Calculated properties

Q: What does CCSD(T)//ωB97X-D3(BJ) give for electron-attachment-induced OH loss from gas-phase Ta(OH)2 giving Ta(OH)⁻ (remark: not checked against measurements; a ground state's spin is unsure)?
A: The Eth (thermochemical, 0 K) is 5.33 eV.

Q: What does B2GP-PLYP-D3(BJ)//ωB97X-D3(BJ) give for the gas-phase dissociative electron attachment e⁻ + SeH(SiMe3) → Se(SiMe3)⁻ + H (remark: not checked against measurements)?
A: The Eth (thermochemical, 0 K) is 0.79 eV.

Q: What does PBE0-D3(BJ)//ωB97X-D3(BJ) give for the gas-phase dissociative electron attachment e⁻ + Ag(Me-amd) → Ag + Me-amd⁻ (Me-amd: N,N'-dimethylacetamidinato) (remark: not checked against measurements)?
A: The Eth (thermochemical, 0 K) is 0.17 eV.

Task: estimate the PBE0-D3(BJ)//ωB97X-D3(BJ) result for the gas-phase dissociative ionization e⁻ + InMe(OSiH3) → InMe + SiH3O⁺ (rearranged) + 2 e⁻ (remark: not checked against measurements).
Answer: Eth (thermochemical, 0 K) 8.97 eV

Q: What does r2SCAN-D4//ωB97X-D3(BJ) give for the gas-phase dissociative electron attachment e⁻ + ScMe2 → ScMe + CH3⁻ (remark: not checked against measurements)?
A: The Eth (thermochemical, 0 K) is 2.69 eV.

Q: What does ωB97M-V//ωB97X-D3(BJ) give for H atom elimination from ZnHBr upon gas-phase electron capture to leave the ZnBr⁻ anion (remark: not checked against measurements)?
A: The Eth (thermochemical, 0 K) is 1.13 eV.

Task: estimate the B2GP-PLYP-D3(BJ)//ωB97X-D3(BJ) result for the gas-phase dissociative ionization e⁻ + SiH(NHtBu)2 → Si(NHtBu)2 + H⁺ + 2 e⁻ (remark: not checked against measurements).
Answer: Eth (thermochemical, 0 K) 15.26 eV

Task: estimate the PBE0-D3(BJ)//ωB97X-D3(BJ) result for the gas-phase dissociative electron attachment e⁻ + TeCl(OMe) → Te(OMe) + Cl⁻ (remark: not checked against measurements).
Answer: Eth (thermochemical, 0 K) -0.76 eV

Task: estimate the PBE0-D3(BJ)//ωB97X-D3(BJ) result for dissociative electron attachment to gas-phase RhH2F yielding F⁻ and RhH2 (remark: not checked against measurements; a species has a lower, rearranged form).
Answer: Eth (thermochemical, 0 K) 0.30 eV

Task: estimate the r2SCAN-D4//ωB97X-D3(BJ) result for the gas-phase dissociative electron attachment e⁻ + Mo(dmae)2 → Mo(dmae) + dmae⁻ (dmae: 2-dimethylaminoethoxo) (remark: not checked against measurements; a ground state's spin is unsure).
Answer: Eth (thermochemical, 0 K) 3.12 eV

Q: What does PBE0-D3(BJ)//ωB97X-D3(BJ) give for the gas-phase dissociative ionization e⁻ + TiEtCl3 → TiEtCl2 + Cl⁺ + 2 e⁻ (remark: not checked against measurements)?
A: The Eth (thermochemical, 0 K) is 17.15 eV.

Task: estimate the ωB97M-V//ωB97X-D3(BJ) result for the gas-phase dissociative ionization e⁻ + Mg(OH)(OMe) → Mg(OH) + OCH3⁺ (rearranged) + 2 e⁻ (remark: not checked against measurements).
Answer: Eth (thermochemical, 0 K) 11.24 eV

Q: What does ωB97M-V//ωB97X-D3(BJ) give for the gas-phase dissociative ionization e⁻ + AlMe3(NH3) → AlMe3 + NH3⁺ + 2 e⁻ (remark: not checked against measurements)?
A: The Eth (thermochemical, 0 K) is 11.08 eV.

Task: estimate the PBE0-D3(BJ)//ωB97X-D3(BJ) result for dissociative electron attachment to gas-phase CoF(NH2) yielding F⁻ and Co(NH2) (remark: not checked against measurements).
Answer: Eth (thermochemical, 0 K) 2.14 eV

Task: estimate the CCSD(T)//ωB97X-D3(BJ) result for the gas-phase dissociative ionization e⁻ + SiMeBr2 → SiBr2⁺ + CH3 + 2 e⁻ (remark: not checked against measurements).
Answer: Eth (thermochemical, 0 K) 11.28 eV

Q: What does B2GP-PLYP-D3(BJ)//ωB97X-D3(BJ) give for Cl atom elimination from RuCl2Br upon gas-phase electron capture to leave the RuClBr⁻ anion (remark: not checked against measurements)?
A: The Eth (thermochemical, 0 K) is -0.21 eV.